Computed values

With hybrid DFT (HSE06), we obtain for the (010) surface of Al3BNP3 (Cm) (7.0 Å film) an electron affinity of 4.0 eV.

With r2SCAN+D3(BJ), we obtain for a 2D form of Po3Bi2 (R-3m) (layer count 1) an electron affinity of 4.3 eV.

With HSEsol, we obtain for a (010) slab of manganese zirconium tungsten oxide (Mn2ZrWO8) (Cmmm) (7.0 Å thick film) (remark: not the ground state) an electron affinity of 5.0 eV.

With r2SCAN+D3(BJ), we obtain for the (100) AlBP2 surface (Pmn21) (5.2 Å thick film) an electron affinity of 4.8 eV.

Calculations on Se substituting for P in a sheet of CaPS3 (1 in 6) with PBEsol+D3(BJ) (remark: doubtful: the cell's symmetry or starting geometry may have kept it from a lower structure) yield an electron affinity of 5.7 eV.

Calculations on the (110) bismuth pyrotitanate surface (C2/m) (11.2 Å thick film) with DFT (r2SCAN) yield an electron affinity of 3.4 eV.

With DFT (PBEsol), we obtain for a (001) slab of calcium bismuth oxide (CaBi2O4) (C2/m) (12.2 Å thick film) an electron affinity of 3.6 eV.

With r2SCAN+rVV10, we obtain for the (11-20) surface of CdHgTe2 (P3m1) (4.6 Å film) an electron affinity of 3.4 eV.

With DFT (LDA), we obtain for the (010) surface of Ba2SnGe (Amm2) (5.2 Å film) an electron affinity of 1.1 eV.

With DFT (r2SCAN), we obtain for the (010) Pb4SnSe2Te3 surface (Imm2) (12.6 Å thick film) (remark: doubtful: the k-points may have missed a band edge, or a crossing of bands) an electron affinity of 3.3 eV.

Calculations on the (001) sodium hydrogen difluoride surface (Pnnm) (10.3 Å thick film) with SCAN yield an electron affinity of 1.1 eV.

Calculations on a 2D form of antimonselite (antimony triselenide) (2-layer slab) with r2SCAN+rVV10 yield an electron affinity of 4.3 eV. In the lab, Sb2Se3 (Pnma) shows an electron affinity of 4.15 eV.